Simulation summary

Formula & Symmetry & System & Functional & Remark & Result \\
\hline
rhombohedral AuInCl$_4$ & R$\bar{3}$m & - & PET-OMat-S+D3(BJ) (machine-learned potential) & - & average volume per atom 25.1 Å³/atom \\
trigonal Al$_4$ZrC$_4$ & P$\bar{3}$m1 & [1$\bar{1}$00] axis strained by +2%, remaining dimensions unchanged & DFT-PBE & - & average DOS within approximately ±0.4 eV of the Fermi level 0.121 states/eV per atom; E$_{strained}$ − E$_{unstrained}$ 4.898 meV atom⁻¹; longitudinal stress in uniaxial tension (+) or compression (−) 6.555 GPa \\
trigonal MgCd$_5$Se$_3$Te$_3$ & P3m1 & - & PET-OMAD-S (machine-learned potential) & without LO-TO splitting & highest-frequency Γ mode without LO–TO splitting 271 cm-1 \\
Ti3BC2 & I4/mmm & at 16 GPa & DFT-PBE & - & average DOS within approximately ±0.2 eV of the Fermi level 0.268 states/eV per atom \\
cubic Na$_2$O & Fm$\bar{3}$m & uniaxial [111] strain of -2.4% & DFT-PBE & - & E$_{strained}$ − E$_{unstrained}$ 1.784 meV atom⁻¹; longitudinal stress in uniaxial tension (+) or compression (−) -1.590 GPa \\
Sb$_2$S$_3$ & - & two-dimensional crystal, biaxially strained in plane by +1% & DFT-HSE06 & - & electron affinity 5.10 eV \\
orthorhombic SnGeSe$_2$ & Pmc2$_1$ & [100] axis strained by -4.5%, remaining dimensions unchanged & rVV10 & - & mean nearest-neighbour distance 2.644 Å; shortest Se nearest-neighbour distance 2.591 Å; longest Se–X distance (X = first-shell neighbor) 2.919 Å \\
orthorhombic Hg$_3$SnSe$_2$Te$_2$ & Pmmm & - & PET-MAD-S 1.6 (machine-learned potential) & - & average volume per atom 27.0 Å³/atom \\
tetragonal TiVO$_4$ & I$\bar{4}$m2 & - & DFT (LDA) & - & net spin moment 0.15 μB/atom \\
trigonal TiAsCl & P3m1 & - & DFT (LDA) & doubtful & average ε$_∞$ 22.06 \\
tetragonal Au$_4$NI & I$\bar{4}$m2 & - & PET-MAD-S 1.6 (machine-learned potential) & - & c$_{44}$ 18.76 GPa; ν$_H$ 0.402; polycrystalline P-wave velocity 3.002 km s⁻¹; speed of sound (shear waves, polycrystal) 1.216 km s⁻¹; Debye temperature Θ$_D$ from the average sound velocity 151.0 K \\
hexagonal EuAgBi & P6$_3$/mmc & (0001) biaxial strain, ε = +1% & DFT-PBE & doubtful & average DOS within approximately ±0.2 eV of the Fermi level 0.148 states/eV per atom; spin polarisation near the Fermi level 45.57 % \\